DFT results

With HSE06, we obtain for substitutional Zr on the C site in 4H-carborundum (4H polytype, quasi-cubic (k) C site, charge +1, 1 unpaired electron, Zr relaxed off the site) (remark: from a small supercell, whose images affect the defect strongly) a distance from Zr to Si (the 4th nearest Si among the neighbors of Zr and of its starting site) of 2.65 Å and a stretching force constant between Zr and Si (the 4th nearest Si among the neighbors of Zr and of its starting site) of 6.9 eV/Å².